Simulation summary

amorphous SiO2 surface bearing 4.1 OH groups per nm², reaction OH* + toluidine → C7H8N* + H2O (toluidine = p-toluidine), in-plane cell area 1.45 nm² by r2SCAN+rVV10 (remark: one patch of a glass that a learned potential made; the slab has a lower form) -> Si–N bond length of the newly formed bond in the product 1.71 Å